First-principles data

| formula | space group | system | method | remark | result |
|---|---|---|---|---|---|
| palladium silicide (Pd2Si) | P-62m | Cl bound to the Si vacancy, lowest in energy of the symmetry-distinct Si sites, Cl–Pd coordination number 9 | r2SCAN meta-GGA | - | partial charge on chlorine from Bader analysis -0.48 e; QTAIM atomic basin volume of Cl 16.6 Å^3 |
| the reaction CoCl2* + Si* → CoCl* + SiCl* on Si-terminated CoSi2(111) precovered with 16.1 Si per nm² | - | 1.12 nm² cell | harmonic transition-state theory on rev-vdW-DF2 | this method missed its lab check on clean surfaces' barriers; it may split as it lands; the barrier may be too low, as DFT didn't follow the whole path; DFT didn't follow the whole path | log10 of the site-normalized forward rate constant in s⁻¹ at unit coverages, 200 °C 9.8; log10 of the site-normalized forward rate constant in s⁻¹ at unit coverages, 300 °C 10.3; log10 of the site-normalized forward rate constant in s⁻¹ at unit coverages, 400 °C 10.7 |
| HfO2 | Pca21 | Ti on Hf's site next to Y on Hf's site, charge 0, spin 1/2, about C1 symmetry, nucleus: Y with 7 O at 2.14 to 2.55 Å, part of the defect, 4.67 Å from the atom with the most spin | r2SCAN on HSE06 geometries | hardly checked against measurements for such a metal; a lower, rearranged state exists; the electron may be partly the host's own; the isotropic part lacks core polarization | isotropic hyperfine constant a of yttrium-89 -1.35 MHz; anisotropic ⁸⁹Y hyperfine parameter b (A∥ = a + 2b) -1.15 MHz |
| H2O* → OH* + H* on Ru(10-15) with 1.2 chd per nm² | - | 1.69 nm² cell, chd: 1,3-cyclohexadiene | harmonic transition-state theory on r2SCAN+rVV10//rev-vdW-DF2 | the same calculation in rev-vdW-DF2 missed its lab check on clean surfaces' barriers | log₁₀ of the forward rate constant kf (s⁻¹) at 200 °C 7.6; log₁₀ of the forward rate constant kf (s⁻¹) at 300 °C 8.5; log₁₀ of the forward rate constant kf (s⁻¹) at 400 °C 9.1; log₁₀(k_−1/s⁻¹), reverse step, per site with θ = 1 for each reacting adsorbate, T = 300 °C 0.0 |
| zinc-blende GaAs | F-43m | interstitial N, in its lowest form at each charge | r2SCAN meta-GGA | - | relaxation volume for q = -1, EF at the VBM 11.0 Å^3; relaxation volume of the defect with charge -1, electron chemical potential at the CBM -6.8 Å^3; (dE_f/dε_∥)_min over orientations, (001) biaxial strain, tension positive, q = -1, EF = E_VBM -114 meV/%; max. slope of formation energy vs. (001) biaxial tensile strain across orientational variants of the defect, q = -1, EF = VBM 57 meV/%; lowest slope of formation energy vs. tensile strain among defect orientations, uniaxial stress along [110], charge -1, Fermi level at the valence band maximum -65 meV/%; upper limit over orientations of the formation energy vs. tensile strain slope, uniaxial stress along [110], charge -1, Fermi energy at the valence band edge 51 meV/% |
| gaseous VF5 in the saturated vapor over solid VF5 | - | chain structure, space group Pnma, 8 formula units per primitive cell | PBE0-D4//rev-vdW-DF2 | the same calculation in rev-vdW-DF2 missed its lab check on differences between like compounds; melting and decomposition are ignored | yi at T_sat(1 Torr) 1 |
| h-boron nitride | P6_3/mmc | Mg substitutional on B paired with a N-site vacancy, at the measured lattice, charge -1, spin 1/2, about Cs symmetry, nucleus: N with 3 B at 1.44 to 1.45 Å, 3.28 Å from the atom with the most spin, mean of 2 alike | r2SCAN on HSE06 geometries | - | ¹⁴N NQCC -0.08 MHz; site spin magnetisation (Voronoi-cell integration) 0.010 electrons |
| RhCl3 adsorbed on Al/Rh-terminated RhAl(110) precovered with 3.0 CH3CH(CH2)CH3 per nm² | - | 1.01 nm² cell | rev-vdW-DF2 | this method missed its lab check on clean surfaces; the layer rearranges into a higher form than its reference, and a lower one may exist; an adsorbed state may be short-lived; it may split as it lands | binding energy to the surface (negative if bound) -4.65 eV; coverage-induced change in adsorption energy from the clean surface (positive if weaker) -0.01 eV |